Computed values

PBEsol+DMFT run on Ti4InC2S (space group P-6m2) finished: calculated bandgap = 0.00 eV